Calculated properties

r2SCAN run on ScPr2Si2 (P4/mbm, no. 127), (001) surface plane finished: specific surface energy = 1.41 J m-2
r²SCAN+rVV10 run on LaGeS3 (P21/c) finished: ΔHf = -1.48 eV/atom
r2SCAN run on Ti11Co4Ga9 (Cmmm) (remark: the magnetic order is undecided) finished: net magnetization = 0.06 μ_B/atom
r²SCAN+rVV10 run on Ga2CaTe4 (I422, no. 97), (100) surface plane finished: specific surface energy = 0.31 J m-2
r2SCAN run on Zr5K4O12 (P-3m1, no. 164), (10-11) surface plane finished: IP = 4.34 eV
r2SCAN run on Ti53YC27N27 (P1, no. 1) finished: ΔHf = -1.48 eV/atom
r2SCAN run on PdRh3 (P4/mmm, no. 123), neutral vacant Pd site finished: change in net spin moment caused by a single vacancy = 0.00 Bohr magnetons
evGW0 from r²SCAN run on tetradymite-type Bi2Te2Se (R-3m, no. 166) finished: Eg^dir (evGW₀) = 0.78 eV; vs measured: band gap = 0.3 eV (n-type)
r2SCAN run on Mn2NdBaO5 (P4/mmm, no. 123) finished: mean atomic volume = 13.3 Å³ per atom
r2SCAN run on Cu9Si2O8(NO3) (P1) finished: net magnetization = 0.00 μ_B/atom
DD-r²SCANH with spin-orbit coupling run on Ba2CuScO4 (P4/mmm) finished: calculated E_gap = 4.17 eV
r²SCAN+D4 run on SiSe2O6 (P2_1/c, no. 14) finished: theoretical density = 4.04 g/cm^3
TDDFT on the F centre (PBE0, in an embedded cluster) run on ordered SrTe0.5S0.5 (R-3m, no. 166) finished: average TD-DFT excitation energy of the F-center absorption band = 2.17 eV, TDDFT transition energy of the lowest F-center sub-band = 1.80 eV, TD-DFT splitting of the F-centre absorption band = 0.55 eV
r2SCAN run on AlNb4C3 MAX phase finished: bulk elastic modulus = 226 GPa
r2SCAN run on Ho2Ru3Ga9 (Cmcm) finished: mean atomic volume = 16.5 Å³ per atom
B3LYP run on Ba7PdTa16O48 (P31m) finished: ΔHf = -3.19 eV/atom